First-principles data

RPBE//r2SCAN+rVV10 run on otherwise H-covered Si(110), reaction AsH2C(CH3)3(g) → AsHC(CH3)3* + H* (dissociative adsorption) at two top atoms that face each other across a trough (bare Si and bare Si), 1.25 nm² cell (remark: not checked against measurements) finished: reaction energy (from the separated reactants to the product) = -1.76 eV
PBEsol run on bare (111) surface of bixbyite In₂O₃, band of the In-O stretch of O bonded to In and Mo (2 modes per cell) at the reacting site after the step MoO2Cl2 → MoO2Cl* + Cl*, cell area 1.8 nm² (remark: not checked against measurements; other bonds also changed, which the equation doesn't show; the product may have lower forms; less sure, as it couples to atoms that were held; rough, from few k-points) finished: infrared intensity (per cell, summed over both in-plane directions) = 27 km/mol
r2SCAN run on amorphous In-Zn-O with In:Zn = 5:1, O atom (bonded to 4 In; 3.19 Å from the defect) at an O vacancy (charge 0; the missing O was bonded to 3 In; nearest metals In at 1.7 Å, In at 1.8 Å, In at 2.1 Å, In at 3.5 Å and In at 3.8 Å) (remark: not checked against measurements; a learned potential made the glass; it may ionize in a larger cell; with the core hole its sign may differ) finished: initial-state O 1s binding-energy shift (relative to its element's mean in the defect-free film) = 0.30 eV, initial-state O 1s binding-energy shift (relative to the same atom without the defect) = -0.18 eV
RPBE//r2SCAN+rVV10 run on initially bare Ru(10-10), after adsorbing 17.4 S per nm², 0.92 nm² cell (remark: a rebuilt layer, which a real surface needn't reach; r2SCAN+rVV10 missed its lab check on level shifts; r2SCAN+rVV10's magnetism here may be an artefact) finished: work function = 5.05 eV, change in work function from the unmodified surface = 0.48 eV
HISS + transition-state theory with a kT/h prefactor run on a regular Ge-Ge bond near the interface of GeO2 on Ge(001) (model 2), 0.0 Å into the Ge from interface 1, total charge 0, reaction: Ge-Ge + HF → Ge-F + H-Ge (remark: one path at one site in one model; may include a change elsewhere in the stack; the products have a lower arrangement; not checked against measurements) finished: log10 of the zero-point-corrected reverse rate per second (at 125 °C) = -2.4, log10 of the zero-point-corrected reverse rate per second (at 400 °C) = 4.1
optB88-vdW//rev-vdW-DF2 run on SiI₃CH₃ adspecies on the Si termination of Mo₅Si₃(110) (remark: the same calculation in rev-vdW-DF2 missed its lab check) finished: adsorption energy (negative if bound) = -0.92 eV, formation energy (against CH4(g), SiH4(g), HI(g) and H2(g)) = -2.93 eV
rev-vdW-DF2 run on clean Pt(111) single-crystal surface, ordered monolayer of the sulfonic acid C8H18O3S (R-SO3H → RSO3* + ½ H2, R = octyl), 5 molecules/nm², 1 per cell (remark: this kind of calculation missed its lab check; such changes were mostly too negative; includes a rearrangement of the surface) finished: change in work function on coating = -2.46 eV
HSE06 run on O vacancy with added NH near the interface of SiO2 on the polar faces of 4H-SiC, 0.7 Å into a-SiO₂ from interface 2, SiO₂/4H-SiC(000-1) (C face) (remark: one site in one model; the defect moves or rebonds away from this site; its rebonding leaves an atom further out short of a bond; not checked against measurements) finished: binding energy (positive if bound) relative to a free NH radical (charge -2 before and after) = 4.74 eV
BEEF-vdW on rev-vdW-DF2 geometries run on clean Al(111) single-crystal surface, ordered monolayer of the carboxylic acid C7HF5O2 (R-COOH → RCOO* + ½ H2, R = pentafluorophenyl), 4.15 molecules/nm², 2 per cell (remark: this kind of calculation missed its lab check; such changes were mostly too negative; a thicker slab binds a little more weakly) finished: change in work function on coating = 0.33 eV
HSE06 run on hexagonal GaN, vacancy–sulfur complex (V(Ga)–S(N)), charge 0, spin 1, about C1 symmetry, nucleus: Ga with 4 N at 1.93 to 1.96 Å, 1.93 Å from the atom with the most spin, the lower in isotropic coupling's size of 2 such finished: quadrupole coupling eQVzz/h of ⁶⁹Ga = 11.4 MHz, field-gradient asymmetry η = 0.10, net spin on the atom (in its Voronoi cell) = -0.004 electrons, net s spin on the atom (in its PAW sphere) = -0.006 electrons, net p spin on the atom (in its PAW sphere) = -0.011 electrons, net d spin on the atom (in its PAW sphere) = 0.009 electrons
r2SCAN run on Zn diffusion along the coincidence interface of Cu(111) with Al-terminated α-Al2O3(0001), matched at 13:4 surface cells, rotated by 13.9°, Al2O3 strained by -4.2% and -4.2% (remark: this method missed its lab check; an idealized interface; the cell's two interfaces act on each other across the thin layer) finished: energy of the substitutional Zn above the most stable state of Zn there = 0.00 eV
LAK ΔSCF on r2SCAN geometries run on In-Ga-Zn oxide (amorphous, 2:3:1 metal atomic ratio), Zn atom (neighbours O at 1.94, 1.99, 2.02 and 2.08 Å; nearest metal Ga at 3.08 Å; 3.8 Å from the defect) at an O vacancy (charge +2; the missing O was bonded to 1 In, 2 Ga and 1 Zn; nearest metals In at 2.0 Å, Ga at 2.0 Å, Zn at 2.2 Å, Ga at 2.4 Å and Ga at 3.4 Å) (remark: not checked against measurements; a learned potential made the glass; includes a lasting rearrangement of the glass; without the cell's charged background, about 0.2 eV higher per unit of positive charge) finished: core-level Zn 2p binding-energy shift (relative to its element's mean in the defect-free film) = 0.16 eV